Computed values

When rhombohedral InAgSe2 [#166] is calculated with PBEsol, the electronic density of states near the Fermi level (within about 0.2 eV) is 0.364 states/eV per atom, the ⟨vF⟩ is 4.677 10⁵ m/s and the energy per atom referenced to the I-42d structure is 45.59 meV atom⁻¹.

We ran LDA on hexagonal NbTaC2 [#187] and found that its electronic density of states near the Fermi level (within about 0.2 eV) is 0.445 states/eV per atom.

We ran rev-vdW-DF2 on MoPI [P-6m2] and found that its electronic density of states near the Fermi level (within about 0.2 eV) is 0.835 states/eV per atom.

When Pd [Fm-3m] (-2% biaxial strain in the (001) plane) is calculated with PBE, the electronic density of states near the Fermi level (within about 0.2 eV) is 2.183 states/eV per atom, the ⟨vF⟩ is 2.873 10⁵ m/s, the energy difference ΔE with respect to the unstrained lattice is 5.620 meV atom⁻¹ and the average in-plane stress (tensile positive) is -3.342 GPa.